DFT results

1. the reaction Ir(EtCp)(chd)(g) + 39/2 O3(g) → Ir(s) + C6H6(g) + 7 CO2(g) + 39/2 O2(g) + 11/2 H2O(g), chd: 1,3-cyclohexadiene: rev-vdW-DF2 (remark: this method missed its lab check, putting depositions too far uphill) ΔE_rxn (electronic) -66.84 eV, reaction free energy at 200 °C with each gas at 1 bar -75.28 eV, reaction free energy at 300 °C with each gas at 1 bar -77.10 eV, reaction free energy at 400 °C with each gas at 1 bar -78.87 eV